DFT results

## amorphous HfO₂ surface bearing 6.7 OH groups per nm², reaction O-H* + Hf(NMe2)4 → O-Hf(NMe2)3* + HNMe2 (Hf(NMe2)4 = tetrakis(dimethylamido)hafnium) at a full inhibitor layer of CF3C2H4SH (bound by CF3C2H4SH + OH* → C3H4SF3* + H2O; 3.3 per nm²), at a gas pressure of 10 Pa, in a 1.19 nm² simulation cell
transition-state theory on optB88-vdW//r2SCAN+rVV10 results
remark: not checked against measurements; an unconfirmed saddle; one patch of a glass that a learned potential made; the separated products may be too high; with estimated vibrations
log10 of the net turnover frequency in s⁻¹ at 150 °C, neglecting competing reactions: -4.5
log10 of the net turnover frequency in s⁻¹ at 250 °C, neglecting competing reactions: -5.2
log10 of the net turnover frequency in s⁻¹ at 350 °C, neglecting competing reactions: -5.6

## TiN(111) surface with a full O monolayer at bulk-continuation N sites, one in three O present as O-H, reaction O-H* + Mo(C6H6)2 → O-Mo(C6H6)(C6H6·H)*, at a gas pressure of 10 Pa, in a 0.93 nm² simulation cell
transition-state theory on rev-vdW-DF2//r2SCAN+rVV10 results
remark: this method missed its lab check on sticking probabilities; a lower path may exist; a structure isn't fully relaxed; the path was followed in a higher electronic state; the product can fall back, so it assumes a further step that takes 1 s; with estimated vibrations
log10 of the net turnover frequency in s⁻¹ at 150 °C, neglecting competing reactions: -16.7
log10 of the net turnover frequency in s⁻¹ at 250 °C, neglecting competing reactions: -15.9
log10 of the net turnover frequency in s⁻¹ at 350 °C, neglecting competing reactions: -15.3
log10 of the net turnover frequency in s⁻¹ at 450 °C, neglecting competing reactions: -14.8

## bare Mo(110), reaction [C7H5O2]* + MoCl5 → Cl* + [C7H5O2]MoCl4* at a full inhibitor layer of benzoic acid (bound by PhCOOH → C7H5O2* + ½ H2; 2.0 per nm²), 1.54 nm² cell, gas at 10 Pa
transition-state theory on rev-vdW-DF2//r2SCAN+rVV10 results
remark: not checked against measurements; a higher saddle may lie on the way; no saddle was found; the product can fall back, so it assumes a further step that takes 1 s; the products lie above the transition state; with estimated vibrations
log10 of the net turnover frequency in s⁻¹ at 250 °C, neglecting competing reactions: -3.8
log10 of the net turnover frequency in s⁻¹ at 400 °C, neglecting competing reactions: -3.5
log10 of the net turnover frequency in s⁻¹ at 550 °C, neglecting competing reactions: -5.3

## bare Cu(100), reaction Ru(tmm)(CO)3 → Ru(tmm)(CO)2* + CO* (Ru(tmm)(CO)3 = tricarbonyl(trimethylenemethane)ruthenium) at a full inhibitor layer of (dimethylamino)trimethylsilane (bound by SiMe3(NMe2) → SiC5H14N* + ½ H2; 2.0 per nm²), less one molecule per cell,, 1.01 nm² cell, gas at 10 Pa
transition-state theory on optB88-vdW//r2SCAN+rVV10 results
remark: not checked against measurements; the product can fall back, so it assumes a further step that takes 1 s; with estimated vibrations
log10 of the net turnover frequency in s⁻¹ at 150 °C, neglecting competing reactions: 3.4
log10 of the net turnover frequency in s⁻¹ at 250 °C, neglecting competing reactions: 0.3
log10 of the net turnover frequency in s⁻¹ at 350 °C, neglecting competing reactions: -1.8

## clean (0001) surface of ruthenium, reaction C5H9O2* + H2 → tBuCOOH + H* at a full inhibitor layer of pivalic acid (bound by tBuCOOH → C5H9O2* + ½ H2; 3.8 per nm²), at a gas pressure of 10 Pa, in a 1.57 nm² simulation cell
transition-state theory on r2SCAN+rVV10 results
remark: this method missed its lab check on layers' densities and losses; a bond of the adsorbed molecule is much longer than in the gas; the loss may only thin the layer
log10 of the net turnover frequency in s⁻¹ at 150 °C, neglecting competing reactions: -2.2
log10 of the net turnover frequency in s⁻¹ at 250 °C, neglecting competing reactions: -0.1
log10 of the net turnover frequency in s⁻¹ at 350 °C, neglecting competing reactions: 1.3
log10 of the net turnover frequency in s⁻¹ at 450 °C, neglecting competing reactions: 2.0

## clean (110) surface of tungsten, reaction MoO2(acac)2 → C10H13MoO6* + H* (by C-H scission; MoO2(acac)2 = bis(acetylacetonato)dioxomolybdenum) at a full inhibitor layer of bis(dimethylamino)dimethylsilane (bound by SiMe2(NMe2)2 → SiC4H12N* + C2H6N*; 1.3 per nm²), less one molecule per cell,, at a gas pressure of 10 Pa, in a 1.48 nm² simulation cell
transition-state theory on rev-vdW-DF2//r2SCAN+rVV10 results
remark: not checked against measurements; assumes that the H is carried off; with estimated vibrations
log10 of the net turnover frequency in s⁻¹ at 150 °C, neglecting competing reactions: 4.2
log10 of the net turnover frequency in s⁻¹ at 250 °C, neglecting competing reactions: 4.1
log10 of the net turnover frequency in s⁻¹ at 350 °C, neglecting competing reactions: 4.1

## dried amorphous SiO2, with strained, exposed Si and 1.4 free OH per nm², reaction [C4H9S]* + Ru(EtCp)2 → EtCp* + [C4H9S]Ru(EtCp) (Ru(EtCp)2 = bis(ethylcyclopentadienyl)ruthenium) at a full inhibitor layer of butanethiol (bound by BuSH → C4H9S* + H*; 0.7 per nm²), 1.45 nm² cell, gas at 10 Pa
transition-state theory on ωB97M-V//r2SCAN+rVV10 results
remark: not checked against measurements; from a constrained structure, not a true saddle; one patch of a glass that a learned potential made; the slab has a lower form; with estimated vibrations
log10 of the net turnover frequency in s⁻¹ at 150 °C, neglecting competing reactions: -33.4
log10 of the net turnover frequency in s⁻¹ at 250 °C, neglecting competing reactions: -27.6
log10 of the net turnover frequency in s⁻¹ at 350 °C, neglecting competing reactions: -23.7

## amorphous WO3 with 4.1 OH per nm² (a model of tungsten's native oxide), reaction C6H11O* + H2O → C6H12O + OH* at a full inhibitor layer of 3-hexyne (bound by hexyne + H* → C6H11*; 2.7 per nm²), 1.46 nm² cell, gas at 10 Pa
transition-state theory on HSE06-D3(BJ)//r2SCAN+rVV10 results
remark: r2SCAN+rVV10 missed its lab check on layers' densities and losses; one patch of a glass that a learned potential made; the loss may only thin the layer
log10 of the net turnover frequency in s⁻¹ at 150 °C, neglecting competing reactions: -15.1
log10 of the net turnover frequency in s⁻¹ at 250 °C, neglecting competing reactions: -12.2
log10 of the net turnover frequency in s⁻¹ at 350 °C, neglecting competing reactions: -10.2
log10 of the net turnover frequency in s⁻¹ at 450 °C, neglecting competing reactions: -8.7